Mg2SbN3 (space group #12) was studied in r²SCAN, where its net moment equals 0.00 μB per atom.
Within r²SCAN, CuAl2-type FeSn2 is found to have a net moment of 0.00 μB per atom.
Sr2Ti6O13 (space group #12) was studied in r²SCAN, where its net moment equals 0.00 μB per atom.
Within r²SCAN+U, SrFeTi(PO4)3 (space group #161) is found to have a net moment of 0.00 μB per atom.
Within r²SCAN, MnAl3 (space group #63) is found to have a net moment of 0.00 μB per atom.
Ca3As2P (space group #189) was studied in r²SCAN, where its net moment equals 0.00 μB per atom.
Within r²SCAN, Ti2O(PO4)2·2H2O (space group P-1) is found to have a net moment of 0.00 μB per atom.
Within r²SCAN, RhPdP (space group #129) is found to have a net moment of 0.00 μB per atom.
Within GGA-PBEsol, Rb3Hg4Bi2 (space group C2/m) is found to have a net moment of 0.00 μB per atom.
Within r²SCAN, double perovskite Ba2CaTeO6 is found to have a net moment of 0.00 μB per atom.
K2CuAs (space group #63) was studied in r²SCAN+rVV10, where its net moment equals 0.00 μB per atom.
Ta2MoTc (space group #225) was studied in r²SCAN, where its net moment equals 0.00 μB per atom.